Simulation summary

At the r2SCAN+U level, LiNiNbO4 (space group P4322, #95) shows a mean atomic volume of 11 Å³/atom.